Computed values

r2SCAN meta-GGA run on CsMgSb3Zn3 [#25] finished: ρ_calc = 5.154 g/cm3, mean nearest-neighbour distance = 2.880 angstrom, lattice parameter a = 4.462 angstrom, length of lattice vector b = 4.532 angstrom, unit-cell parameter c = 11.45 angstrom, Sb-site bond distance averaged over the first neighbor shell = 2.788 angstrom